Calculated properties

Within r2SCAN+rVV10, atomic Cl adsorbed on bare amorphous HfO₂ (areal density of adsorbates: 0.84 nm⁻²) (remark: not checked against measurements; one small patch, and a learned potential made the glass) is found to have an adsorption energy E_ads (negative = exothermic) of -1.86 eV and an adsorption energy relative to ½ Cl₂ of -0.55 eV.
The reaction GeH2(g) + Cl* → GeH2Cl* (insertion in a surface bond) at a surface Ge atom next to Si on Si(001)-(2×1):Cl (surface cell area 2.36 nm²) was studied in ωB97M-V//r2SCAN+rVV10 with a CCSD(T) cluster correction (remark: not checked against measurements; a barrierless path may exist), where its surface reaction barrier from the adsorbed reactant, E_act equals 0.17 eV, its transition-state energy relative to the separated reactants equals -0.28 eV, its ΔE‡_rev equals 1.88 eV and its energetic span of the reaction path (largest rise from any state to a later one) equals 0.17 eV.
A substitutional copper dopant (Cu_Si) in diamond cubic Si (Fd3̄m, no. 227) (charge 0, spin 1/2, about Cs symmetry, nucleus: Si with 4 Si at 2.34 to 2.36 Å, 2.34 Å from the atom with the most spin, mean of 2 alike) was studied in r2SCAN on HSE06 geometries (remark: not the lowest state that a search found; not HSE06's ground state; may be spin-contaminated; sensitive to the k-mesh), where its ∫(ρ↑ − ρ↓) dV over the atom's Voronoi cell equals 0.032 electrons.
Within r2SCAN+rVV10, wurtzite-type GaN with magnesium substituted on 16.7% and hafnium on 16.7% of the cation sites ((0001) layer biaxially strained by +2%, one Ga₃₂Mg₈Hf₈N₄₈ quasirandom cell, no configurational averaging) is found to have a calculated density of 6.328 g/cm^3, an effective polar phonon wavenumber perpendicular to c of 507 cm⁻¹ and an effective polar phonon frequency (∥ c) of 435 cm⁻¹.
An O atom (bonded to 2 In and 1 Ga; 3.92 Å from the defect) at an O vacancy holding two H (charge 0; as two H on metals; the missing O was bonded to 3 In and 1 Zn; nearest metals In at 1.8 Å, Zn at 2.0 Å, In at 2.2 Å, In at 2.6 Å and Ga at 3.5 Å) in amorphous InGaZnO₄ (a-InGaZnO₄) was studied in HSE06 on r2SCAN geometries (remark: such values missed their lab check; a learned potential made the glass; includes a lasting rearrangement of the glass), where its ¹⁷O QCC (C_Q) equals 6.00 MHz.
Within ωB97M-V/SMD//B3LYP-D4 with no outer waters, the aqueous equilibrium [Al(C2H3O2)(H2O)5]²⁺ + C2H3O2⁻ ⇌ [Al(C2H3O2)2(H2O)4]⁺ + H2O (ligand, in any protonation state: acetate) (remark: this method missed its lab check; the method's mean absolute error on like measurements is 8.1 log units) is found to have a lg K for complex formation at 25 °C of 10.6 and a ΔG° of reaction at 25 °C of -60.5 kJ mol⁻¹.
the ligand exchange [Ni(H₂O)₆]²⁺ + C₂H₄NO₂⁻ ⇄ [Ni(C₂H₄NO₂)(H₂O)₄]⁺ + 2 H₂O in aqueous medium (ligand, in any protonation state: acetohydroxamate) was studied in PBE0-D3(BJ)/SMD//B3LYP-D4 with no outer waters (remark: the same calculation in ωB97M-V/SMD missed its lab check; the method's mean absolute error on like measurements is 8.8 log units; a structure keeps a stray imaginary mode), where its lg K for complex formation at 25 °C equals 17.1.
Within optB88-vdW//rev-vdW-DF2, F adatom on Rh(211) (remark: the same calculation in rev-vdW-DF2 missed its lab check on binding energies) is found to have a ΔG_ads (harmonic approximation, 200 °C, 10 Pa) of -3.28 eV, a ΔG_ads (harmonic approximation, 300 °C, 10 Pa) of -3.07 eV and a ΔG_ads (harmonic approximation, 400 °C, 10 Pa) of -2.87 eV.